Computed values

Q: What does ωB97M-V/C-PCM//B3LYP-D4 give for the cleavage of the Si–Si bond in the Si cluster model Si(SiH₃)₃-SiH₃ by aqueous NH₂O⁻ (3 extra explicit H2O, [etchant] = 1 M, associative pathway) (remark: this method missed its lab check)?
A: The Gibbs energy ΔG of the post-reactive complex relative to the reactants at infinite separation (25 °C) is -42.5 kJ mol⁻¹.

Task: estimate the PBE0-D3(BJ)/SMD//B3LYP-D4 result for aqueous-phase silicon–oxygen bond cleavage by H₃PO₄ in hydrogen silsesquioxane modeled as the SiH₂(OSiH₃)–OSiH₃ cluster (3 extra explicit H2O, [etchant] = 1 M, associative pathway) (remark: this method missed its lab check).
Answer: Gibbs energy ΔG of the post-reactive complex relative to the reactants at infinite separation (25 °C) 23.6 kJ mol⁻¹

Q: What does ωB97M-V/C-PCM//B3LYP-D4 give for Si–O bond cleavage in Si(OH)₂F-OSi(OH)₃ (a cluster model of SiO₂) by H₃PO₄ in aqueous solution (without additional explicit water molecules, etchant 1 mol L⁻¹, associative route) (remark: this method missed its lab check)?
A: The Gibbs energy ΔG of the post-reactive complex relative to the reactants at infinite separation (25 °C) is 15.4 kJ mol⁻¹.

Q: What does LC-ωPBE-D3(BJ)/SMD//B3LYP-D4 give for aqueous Si–N bond breaking in Si(NHSiH₃)(NH₂)₂–NH₂ (model cluster for silicon nitride) by the HO₂⁻ ion without breaking its O–O bond (3 extra explicit H2O, [etchant] = 1 M, associative pathway) (remark: this method missed its lab check)?
A: The Gibbs energy ΔG of the post-reactive complex relative to the reactants at infinite separation (25 °C) is -18.1 kJ mol⁻¹.

Q: What does ωB97M-V/C-PCM//B3LYP-D4 give for the aqueous reaction Si(NH₂)(OH)₂-N(SiH₃)₂ + H₂PO₄⁻ (Si–N scission, SiN_x cluster model) (3 extra explicit H2O, [etchant] = 1 M, associative pathway) (remark: this method missed its lab check)?
A: The Gibbs energy ΔG of the post-reactive complex relative to the reactants at infinite separation (25 °C) is -13.5 kJ mol⁻¹.

Task: estimate the PBE0-D3(BJ)/SMD//B3LYP-D4 result for the aqueous cleavage of the Si-O bond of Si(OSi(OH)3)2(OH)-OSi(OH)3 (a cluster model of SiO2) by H3PO4 (3 extra explicit H2O, [etchant] = 1 M, associative pathway) (remark: this method missed its lab check).
Answer: Gibbs energy ΔG of the post-reactive complex relative to the reactants at infinite separation (25 °C) 13.1 kJ mol⁻¹

Task: estimate the ωB97M-V/C-PCM//B3LYP-D4 result for the silicon nitride wet-etch step in which two HF molecules cleave the Si-N bond of the model cluster Si(NH₂)₂(OH)-NH₂ in water (associative route in 1 M pre-associated etchant with 3 extra explicit solvent waters) (remark: this method missed its lab check).
Answer: Gibbs energy ΔG of the post-reactive complex relative to the reactants at infinite separation (25 °C) -116.7 kJ mol⁻¹

Q: What does LC-ωPBE-D3(BJ)/SMD//B3LYP-D4 give for the aqueous cleavage of the Si-N bond of SiF3-NHSi(CH3)3 (a cluster model of SiCN) by acid hydrolysis with H3O⁺ (3 further explicit waters, etchant at 1 mol/L, associative path) (remark: this method missed its lab check; probably too high, as the hydronium must stay beside the bond)?
A: The Gibbs energy ΔG of the post-reactive complex relative to the reactants at infinite separation (25 °C) is -43.2 kJ mol⁻¹.

Task: estimate the LC-ωPBE-D3(BJ)/SMD//B3LYP-D4 result for the aqueous cleavage of the Si-Si bond of SiF3-SiH2OH (a cluster model of silicon) by water (3 further explicit waters, in pure water, associative path) (remark: this method missed its lab check).
Answer: Gibbs energy ΔG of the post-reactive complex relative to the reactants at infinite separation (25 °C) -105.7 kJ mol⁻¹

Q: What does r2SCAN-D4/SMD//B3LYP-D4 give for the aqueous cleavage of the Si-H bond of Si-H on the dimer of a nine-atom cage cut from Si(100) and capped with H (a cluster model of silicon) by HF with H3O⁺ (reactants plus 3 explicit H2O, preformed etchant complex conc. 1 M, direct non-adduct route) (remark: this method missed its lab check; a structure keeps a stray imaginary mode)?
A: The Gibbs energy ΔG of the post-reactive complex relative to the reactants at infinite separation (25 °C) is -23.7 kJ mol⁻¹.

Task: estimate the PBE0-D3(BJ)/SMD//B3LYP-D4 result for Ge–Ge bond scission by OH⁻ in water for the germanium model cluster Ge(OH)F₂–GeH₃ (3 extra explicit H2O, [etchant] = 1 M, associative pathway) (remark: this method missed its lab check).
Answer: Gibbs energy ΔG of the post-reactive complex relative to the reactants at infinite separation (25 °C) -43.3 kJ mol⁻¹

Q: What does PBE0-D3(BJ)/SMD//B3LYP-D4 give for the aqueous cleavage of the Si-N bond of Si(OPO(OH)2)(OH)2-NHSiH3 (a cluster model of nitride in phosphoric acid) by two HF (associative route in 1 M pre-associated etchant with 3 extra explicit solvent waters) (remark: this method missed its lab check)?
A: The Gibbs energy ΔG of the post-reactive complex relative to the reactants at infinite separation (25 °C) is -84.3 kJ mol⁻¹.

Task: estimate the ωB97M-V/C-PCM//B3LYP-D4 result for the SiH₂(NH₂)-H + HO₂⁻ reaction in water oxidizing the Si-H bond (cluster model of hydrogen-rich nitride or polysilazane) (multistep oxidation in 1 M etchant with 3 extra explicit solvent waters) (remark: this method missed its lab check).
Answer: Gibbs energy ΔG of the post-reactive complex relative to the reactants at infinite separation (25 °C) -437.5 kJ mol⁻¹

Task: estimate the r2SCAN-D4/SMD//B3LYP-D4 result for the aqueous cleavage of the Si-Ge bond of SiF3-Ge(SiH3)3 (a cluster model of SiGe) by OH⁻ (3 further explicit waters, etchant at 1 mol/L, associative path) (remark: this method missed its lab check).
Answer: Gibbs energy ΔG of the post-reactive complex relative to the reactants at infinite separation (25 °C) -148.5 kJ mol⁻¹

Q: What does r2SCAN-D4/SMD//B3LYP-D4 give for the aqueous cleavage of the Si-O bond of SiF3-OH by H3PO4 with H3O⁺ (3 further explicit waters, etchant at 1 mol/L, its parts already together, associative path) (remark: this method missed its lab check)?
A: The Gibbs energy ΔG of the post-reactive complex relative to the reactants at infinite separation (25 °C) is 32.3 kJ mol⁻¹.

Q: What does ωB97M-V/SMD//B3LYP-D4 give for Sn–O bond cleavage in Sn(OH)₃-OSn(OH)₃ (a cluster model of SnO₂) by H₂SO₄ in aqueous solution (extra explicit H2O: 3, etchant: 1 mol/L, preassociated, pathway: metal binds incoming ligand first) (remark: this method missed its lab check; includes the metal's uptake of water; the metal may hold too few waters; forms with a further bridge, which can be much lower, were left out)?
A: The Gibbs energy ΔG of the post-reactive complex relative to the reactants at infinite separation (25 °C) is -103.2 kJ mol⁻¹.